With r2SCAN+rVV10, we obtain for a Ti atom (in C3H9O3Ti; bonded to 3 O, and to 2 O of the surface) of the adsorbed product of the step O-H* + Ti(OMe)4 → O-Ti(OMe)3* + MeOH on TiO₂(001) (anatase, hydroxylated, terminal OH at 4.7 nm⁻²) (coverage 0.78 per nm²) (remark: the real surface's full reconstruction is left out; the product may have lower forms) a shortest Ti-O bond distance of 1.79 Å, a longest Ti–O bond length of 1.95 Å, a shortest Ti(adsorbate)–O(surface) bond length of 1.88 Å, a max. Ti-O bond length (adsorbate-substrate) of 2.00 Å and a height h above the top non-H atom of the adsorbate-free slab of 0.8 Å.